First-principles data

- tetragonal Ga2AlAs3 (I-4m2), +2% (001) biaxial strain: GFN1-xTB (tight binding) total energy per atom referenced to zero strain 4.288 meV/atom, half-trace of the in-plane stress tensor (compression negative) 1.383 GPa
- monoclinic ordered Sr0.5Ca0.5I2 (P2/m), -1% (100) biaxial strain: rVV10 total energy per atom referenced to zero strain 0.809 meV/atom, half-trace of the in-plane stress tensor (compression negative) -0.309 GPa
- monoclinic Au2AsPO8 (C2), ε_[010] = +3.6%, uniaxial: SCAN+rVV10 (remark: doubtful: it relaxed to a cell whose proportions differ from the given one's by over 8%) total energy per atom referenced to zero strain 0.141 meV/atom, axial stress under uniaxial loading (tensile positive) 0.095 GPa
- tetragonal Cd3SnSe4 (I-42m), ε_[100] = +2%, uniaxial: mBEEF total energy per atom referenced to zero strain 0.647 meV/atom, axial stress under uniaxial loading (tensile positive) 0.391 GPa
- In5AlP4As2 (P3m1), +2.4% biaxial strain in the (0001) plane: GFN1-xTB (tight binding) total energy per atom referenced to zero strain 10.43 meV/atom, half-trace of the in-plane stress tensor (compression negative) 2.623 GPa
- monoclinic Cd2MgHg2ZnS6 (Cm), -1% (001) biaxial strain: PET-OMAD-S (machine-learned potential) total energy per atom referenced to zero strain 1.101 meV/atom, half-trace of the in-plane stress tensor (compression negative) -0.755 GPa
- orthorhombic ordered AlP0.5As0.25Sb0.25 (Amm2), -0.75% (001) biaxial strain: rSCAN total energy per atom referenced to zero strain 1.017 meV/atom, half-trace of the in-plane stress tensor (compression negative) -0.922 GPa
- trigonal GeSi2 (P3m1), ε_[0001] = +1.2%, uniaxial: Tersoff (force field) total energy per atom referenced to zero strain 1.529 meV/atom, axial stress under uniaxial loading (tensile positive) 1.955 GPa
- MgWS4 (P2/c), -4.5% biaxial strain in the (100) plane, other dimensions held: PET-MAD-S 1.6 (machine-learned potential) total energy per atom referenced to zero strain 50.80 meV/atom, half-trace of the in-plane stress tensor (compression negative) -9.937 GPa
- ZrSn2S3Se3 (P3m1), +0.75% uniaxial strain along [11-20]: SCAN+rVV10 total energy per atom referenced to zero strain 0.041 meV/atom, axial stress under uniaxial loading (tensile positive) 0.841 GPa
- NbAs (I41md), +1.8% shear strain between [100] and [001]: revPBE0 total energy per atom referenced to zero strain 0.316 meV/atom, shearing stress 1.186 GPa
- monoclinic Ca2Hf3O8 (C2/m), strained +0.75% in shear between [100] and [010]: r2SCAN total energy per atom referenced to zero strain 0.084 meV/atom, shearing stress 0.257 GPa
- monoclinic ordered Ba0.5Sr0.5Pb2Te3 (C2/m), -3.6% uniaxial deformation along [010], cell otherwise fixed: rev-vdW-DF2 total energy per atom referenced to zero strain 10.57 meV/atom, axial stress under uniaxial loading (tensile positive) -2.596 GPa
- hexagonal lanthanum indate (P6_3/mmc), +2.4% (0001) biaxial strain, out-of-plane dimension fixed: r2SCAN total energy per atom referenced to zero strain 15.86 meV/atom, half-trace of the in-plane stress tensor (compression negative) 6.710 GPa
- tetragonal Ba2ScO3F (P4/nmm), ε_[001] = -0.8%, uniaxial: r2SCAN total energy per atom referenced to zero strain 0.354 meV/atom, axial stress under uniaxial loading (tensile positive) -0.857 GPa
- Si3C2 (Cm), +0.8% biaxial strain in the (001) plane: MEAM (force field) (remark: doubtful: it relaxed to a cell whose proportions differ from the given one's by over 8%) total energy per atom referenced to zero strain -0.977 meV/atom, half-trace of the in-plane stress tensor (compression negative) -0.303 GPa
- In2Ga2As3Sb (P3m1), -0.5% biaxial strain in the (0001) plane: PET-OMat-S (machine-learned potential) total energy per atom referenced to zero strain 0.416 meV/atom, half-trace of the in-plane stress tensor (compression negative) -0.471 GPa
- tetragonal silver indium selenide, ε_[110] = -3%, uniaxial: GAM total energy per atom referenced to zero strain 3.404 meV/atom, axial stress under uniaxial loading (tensile positive) -1.133 GPa
- Mg5S3Se2 (Cm), +1.2% biaxial strain in the (001) plane: LDA total energy per atom referenced to zero strain 1.242 meV/atom, half-trace of the in-plane stress tensor (compression negative) 0.723 GPa
- trigonal GaAl5N6 (P3m1), ε_[0001] = -2%, uniaxial: PET-OMat-S (machine-learned potential) total energy per atom referenced to zero strain 5.444 meV/atom, axial stress under uniaxial loading (tensile positive) -7.973 GPa
- CsRb5Au2Br4 (C2/m), -0.5% biaxial strain in the (001) plane: r2SCAN+D4 total energy per atom referenced to zero strain 0.099 meV/atom, half-trace of the in-plane stress tensor (compression negative) -0.075 GPa
- orthorhombic CsHO (Cmc2_1), +1.5% (001) biaxial strain: r2SCAN+D3(BJ) total energy per atom referenced to zero strain 0.856 meV/atom, half-trace of the in-plane stress tensor (compression negative) 0.487 GPa
- trigonal ordered InP0.75As0.25 (P3m1), ε_[0001] = +2.4%, uniaxial: vdW-DF3-opt2 total energy per atom referenced to zero strain 4.394 meV/atom, axial stress under uniaxial loading (tensile positive) 2.322 GPa
- monoclinic Hg3In3As2PSe3 (Cm), +4.5% (010) biaxial strain: AM05 total energy per atom referenced to zero strain 33.37 meV/atom, half-trace of the in-plane stress tensor (compression negative) 4.035 GPa
- rhombohedral zinc silicon nitride (R3m), -1% (10-10) biaxial strain: BLYP+D3(BJ) total energy per atom referenced to zero strain 2.403 meV/atom, half-trace of the in-plane stress tensor (compression negative) -3.691 GPa
- monoclinic Pb3S2Se (C2/c), -2.4% (001) biaxial strain, out-of-plane dimension fixed: r2SCAN+rVV10 total energy per atom referenced to zero strain 13.27 meV/atom, half-trace of the in-plane stress tensor (compression negative) -3.431 GPa
- orthorhombic BaMg2SeS2 (Immm), ε_[001] = -1.5%, uniaxial: optB88-vdW total energy per atom referenced to zero strain 1.509 meV/atom, axial stress under uniaxial loading (tensile positive) -1.285 GPa
- rhombohedral ordered AlP0.6As0.4 (R3m), -1.2% (0001) biaxial strain: PBEsol total energy per atom referenced to zero strain 3.526 meV/atom, half-trace of the in-plane stress tensor (compression negative) -2.177 GPa
- RbGeSbBr6 (P312), -1% uniaxial strain along [0001]: MS-B86bl total energy per atom referenced to zero strain 0.113 meV/atom, axial stress under uniaxial loading (tensile positive) -0.069 GPa
- orthorhombic TaW3Mo4 (Pmmm), +1.5% (100) biaxial strain, out-of-plane dimension fixed: PET-OMat-S (machine-learned potential) total energy per atom referenced to zero strain 13.58 meV/atom, half-trace of the in-plane stress tensor (compression negative) 8.638 GPa
- cinnabar-type mercury telluride, +2% (11-20) biaxial strain: PET-OMAD-S (machine-learned potential) total energy per atom referenced to zero strain 3.687 meV/atom, half-trace of the in-plane stress tensor (compression negative) 0.998 GPa
- CsRbTe (P4/nmm), -3% biaxial strain in the (001) plane: PBEsol+D3(BJ)-ATM total energy per atom referenced to zero strain 5.806 meV/atom, half-trace of the in-plane stress tensor (compression negative) -0.624 GPa